Calculated properties

We ran TPSS on V<sub>4</sub>WNb (space group F-43m, #216) (on the lattice of MnWV4) and found that its density of states within about 0.2 eV of the Fermi level is 0.471 states/eV per atom. We ran DFT (r2SCAN) on Mo<sub>6</sub>Ge<sub>2</sub>P (space group P-62m, #189) and found that its density of states within about 0.2 eV of the Fermi level is 0.714 states/eV per atom. When HgMnCl<sub>2</sub> (space group C2/m, #12) is calculated with hybrid DFT (HSE06) (remark: doubtful: it relaxed to a cell whose proportions differ from the given one's by over 8%), the transverse speed of sound in a polycrystal is 0.922 km/s and the elastic Debye temperature is 96.56 K. We ran HSE06+BSE on AlN (aluminum nitride) (space group R3m, #160) (at 2.5 GPa) and found that its refractive index at 589 nm with excitons is 2.167. Measurements on AlN (P63mc) at ambient pressure find a refractive index of 2.2. When cubic KPN2 (space group #227) (using the RbPN2 cell parameters) is calculated with DFT (r2SCAN), the lowest optical phonon at the zone centre (negative if imaginary) is -200.3 cm⁻¹. When GaPt<sub>2</sub>CaSr (space group Imm2, #44) is calculated with DFT (PBEsol), the bulk modulus is 81 GPa. When Zn<sub>4</sub>CdO<sub>5</sub> (space group R3m, #160) is calculated with r²SCAN+rVV10, the calculated smallest direct gap is 0.535 eV. When MgPt6Cu (space group Fm-3m) is calculated with PET-OMAD-S (machine-learned potential) (remark: without LO-TO splitting), the highest zone-center phonon frequency is 295 cm⁻¹. We ran r²SCAN+rVV10 on PdCo<sub>2</sub>Sc<sub>3</sub> (space group P4/mmm, #123) and found that its calculated band gap is 0.00 eV. We ran hybrid DFT (HSE06) on Ti3C2N (space group P-3m1) and found that its density of states within about 0.2 eV of the Fermi level is 0.170 states/eV per atom. When CaRu2GeAs (space group I4mm) is calculated with PET-OMat-S (machine-learned potential), the bulk modulus is 103 GPa. We ran hybrid DFT (HSE06) on Sc<sub>3</sub>La (space group P-6m2, #187) and found that its elastic constant C13 is 22.82 GPa, its elastic constant C33 is 82.26 GPa, its elastic constant C44 is 25.61 GPa, its Poisson's ratio (Hill average) is 0.287, its longitudinal speed of sound in a polycrystal is 4.313 km/s and its transverse speed of sound in a polycrystal is 2.359 km/s. When Sc4AsSb2Bi (space group P2/m) (-1.2% biaxial strain in the (001) plane) is calculated with r²SCAN+rVV10+SOC, the density of states within about 0.2 eV of the Fermi level is 0.161 states/eV per atom. When YNaAs<sub>2</sub>O<sub>7</sub> (space group C2, #5) (-1% uniaxial strain along [100]) is calculated with DFT (r2SCAN), the lowest optical phonon at the zone centre (negative if imaginary) is 30.81 cm⁻¹, the mean electronic relative permittivity is 2.901 and the long-wavelength refractive index (mean over directions) is 1.703. When GaYSc<sub>2</sub>N<sub>4</sub> (space group C2/m, #12) is calculated with r²SCAN+SOC, the hole mass (harmonic mean over directions) is 0.466 m_e. We ran DFT (PBEsol) on tetragonal SRO (space group I4/mcm, #140) (remark: without LO-TO splitting) and found that its highest zone-center phonon frequency is 670 cm⁻¹. We ran DFT (PBEsol) on ZrBi<sub>2</sub>ZnO<sub>6</sub> (space group R3, #146) (remark: doubtful) and found that its hole mass (harmonic mean over directions) is 1.445 m_e. We ran r²SCAN+D4 on Al<sub>3</sub>InSb<sub>4</sub> (space group R3m, #160) (on the lattice of GaAl3Sb4) and found that its calculated smallest direct gap is 1.283 eV. When PtLaAs (space group Cmcm, #63) is calculated with MS0, the volume is 22.2 Å³ per atom. We ran DFT-LDA on Mo<sub>2</sub>PtNbS<sub>8</sub> (space group P-6m2, #187) (remark: doubtful: it includes the strain energy of another functional's geometry) and found that its formation energy is -0.87 eV per atom. We ran HSE12 on MoAs (molybdenum monoarsenide) (space group Cmcm, #63) and found that its calculated band gap is 0.00 eV. When Cd<sub>4</sub>MgS<sub>5</sub> (space group I-4m2, #119) is calculated with PET-OMAD-S (machine-learned potential), the elastic constant C44 is 25.00 GPa, the Poisson's ratio (Hill average) is 0.370, the longitudinal speed of sound in a polycrystal is 4.327 km/s, the transverse speed of sound in a polycrystal is 1.964 km/s and the elastic Debye temperature is 227.7 K. When Ac<sub>2</sub>SH<sub>4</sub> (space group R-3m, #166) is calculated with TM, the mean electron effective mass is 0.60 electron masses. When Al4AsSb3 (space group P3m1) (+3% uniaxial strain along [0001], other dimensions held) is calculated with PBE0, the calculated band gap is 1.51 eV.